DFT results

r2SCAN+rVV10 run on OH-terminated amorphous Al₂O₃ (7.2 OH nm⁻²), Mo(CO)6 adsorbed on a full inhibitor layer of acetic acid (bound by AcOH + OH* → C2H3O2* + H2O; 5.4 per nm²), 1.11 nm² cell (remark: one patch of a glass that a learned potential made; the reference layer relaxed to a lower form; the slab has a lower form) finished: shortest distance from the molecule's O to the surface's Al = 3.28 Å, height of the precursor's Mo above the undisturbed layer's top heavy atom = 2.1 Å, net Bader charge of the adsorbed molecule = -0.02 e